Crystal & Symmetry & System & Method & Remark & Result \\
\hline
In3GaSc2P6 & #21 & - & PET-OMAD-S (machine-learned potential) & - & atomic volume 24.6 Å^3/atom \\
LaY6LuSi8 & #8 & - & hybrid DFT (HSE06) & - & atomic volume 22.0 Å^3/atom \\
Pb6TeSe3Br4 & #1 & - & DFT (r2SCAN) & - & E_form -0.85 eV atom⁻¹ \\
VSn & P6/mmm & (10-10) surface, 12.5 Å film & hybrid DFT (HSE06) & doubtful: it includes the strain energy of another functional's geometry & surface formation energy 1.59 J/m^2 \\
In2GaSb3 & #12 & (110) face, 8.6-Å-thick slab & DFT (PBEsol) & doubtful & density of states N(E) averaged over approximately EF ± 0.2 eV 0.370 states/eV per atom \\
CaP3 (calcium triphosphide) & - & (110) thin film, about 11 Å thick, with arsenic in place of the outermost phosphorus & hybrid DFT (HSE06) & - & density of states N(E) averaged over approximately EF ± 0.2 eV 0.334 states/eV per atom \\
TaWS2Se2 & #156 & substitutional indium impurity at the tungsten site, 1 out of 4 & SevenNet-l3i5 (machine-learned potential) & doubtful: it includes the strain energy of another functional's geometry & substitution energy E_sub 2.54 eV \\
Ru2CuAl3 & #51 & - & HSE12s & - & density of states N(E) averaged over approximately EF ± 0.4 eV 0.317 states/eV per atom \\
fluorite-type radium difluoride & - & - & hybrid DFT (HSE06) & - & K0 52 GPa \\
Mg2GaAl2InO8 & #8 & - & HSE06+BSE & - & optical reflectivity at a wavelength of 589 nm 9.274 %; n at 589 nm 1.876 \\
MgScCu2 & #194 & (10-10) face, 11.4-Å-thick slab & PET-OMat-S (machine-learned potential) & - & surface formation energy 1.49 J/m^2 \\
ZrAuIn & #186 & (11-20) face, 4.6-Å-thick slab & DFT (r2SCAN) & - & surface formation energy 1.31 J/m^2 \\